Computed values

orthorhombic SrCuInS₃ [No. 63] by r2SCAN+rVV10 -> bulk modulus B_0 64 GPa
cubic Na₆O(SO₄)₂ [No. 225] by r²SCAN -> bulk modulus B_0 49 GPa